At the HSE06+D3(BJ)//r2SCAN+rVV10 level, Fe_4 cluster on 1L-WSe2 (most stable structure located, not reacted with the substrate) (remark: the same calculation in r2SCAN+rVV10 missed its lab check; rests on an intact structure that is metastable against reacting with the surface) shows a fragmentation energy into adsorbed clusters of 2 and 2 atoms of 1.85 eV.